Formula  Symmetry  Theory  Result
tetragonal intermetallic YTa₂Al₄  I4/mmm  r2SCAN  unscreened plasma energy of the conduction electrons 3.94 eV; lowest bare plasma energy over all polarisations 3.74 eV; lowest plasmon energy ħω_pl 17.33 eV; α_s (opaque sample) 46 %; luminous transmittance of a 10 nm thick film 22 %; hyperbolic bandwidth 0.00 eV
FeGeMoO6  P42nm  r2SCAN+U  principal EFG component V_zz at the Fe site -3.33 ×10²¹ V/m²; η_Q(Fe) 0.62; principal EFG component V_zz at the Ge site 2.61 ×10²¹ V/m²; η_Q(Ge) 0.75; Ge NQCC (absolute value) 12.4 MHz; Ge NQR frequency ν_NQR (highest line) 1.96 MHz